First-principles data

When Ti6O (P-31m, trigonal) ((11-20) biaxial strain, ε = -1%) is calculated with HSE06 hybrid DFT, the lowest ω_opt(Γ) (< 0 if imaginary) is 176.0 1/cm.
We ran PBEsol+SOC on ZrTiPt2Si2 (P-4m2, tetragonal) ((100) biaxial strain, ε = -0.8%) and found that its calculated band gap is 0.8 eV.
When Ru2RhAl3 (Cmmm) (on the lattice of Ru2NiAl3) is calculated with HSE06 hybrid DFT, the calculated band gap is 0.0 eV.
We ran r²SCAN+D4 on ZnAlBO4 (I-4) (-1.6% biaxial strain in the (001) plane) and found that its calculated band gap is 4.9 eV.